Ti₃Al₄ (I4/mmm)
functional: PBEsol
theoretical band gap: 0.00 eV

La₂Te₂HF (P6̄m2)
functional: PBEsol
elastic constant C33: 114.5 GPa
elastic constant C44: 48.53 GPa
Poisson's ratio (Hill average): 0.246
longitudinal speed of sound in a polycrystal: 4.376 km/s
transverse speed of sound in a polycrystal: 2.541 km/s
elastic Debye temperature: 296.8 K

BaMoO4 (I41/a), at 16 GPa
functional: r2SCAN
electron effective mass: 1.97 electron masses

NaC₉H₇O₇ (P1̄), under uniaxial strain of -0.5% in the [001] direction
functional: LDA
remark: doubtful
hole mass (harmonic mean over directions): 2.700 m_e